Compound, System, Theory, "avg. 1NN radial relaxation around the defect (+ outward, − inward) [angstrom]", Largest displacement magnitude among host-lattice atoms [angstrom]
CuPt-ordered Ga0.5Al0.5As, "neutral As vacancy (VAs) (next to 3 Al and 1 Ga), 64-atom cell", GGA-PBE, -0.239, 0.349